crystal; space group; method; remark; net spin moment [μ_B/atom]
ordered In0.75Ga1.25O3; #230; DFT-r2SCAN; -; 0.00
ordered CdSe0.8S0.2; #160; r²SCAN+rVV10; -; 0.00
SrTiN2; P4/nmm; r²SCAN+rVV10; -; 0.00
MnFeB; #12; DFT-r2SCAN; -; 0.00
Mg3FeAl3Ge2; #189; DFT-r2SCAN; -; 0.00
Li2TiTeO6; #34; r²SCAN+rVV10; -; 0.00
SrRhCd; #14; DFT-r2SCAN; -; 0.00
ordered ZnSe0.2S0.8; #119; r²SCAN+rVV10; -; 0.00
galena (PbS); Fm-3m; rev-vdW-DF2; -; 0.00
La3TbO6; R-3; DFT-r2SCAN; 4f moments left out; 0.00
Zr6N2H; #58; DFT-r2SCAN; -; 0.00
Sc3HgN; #221; DFT-r2SCAN; -; 0.00
NbV2P; #86; DFT-r2SCAN; -; 0.00
NaGaTe2; #140; r²SCANh; -; 0.00
ordered Ba1.5Ca0.5Si; #72; optB86b-vdW; -; 0.00
ordered Sn0.25Ge0.25Si0.5; #122; DFT-r2SCAN; -; 0.00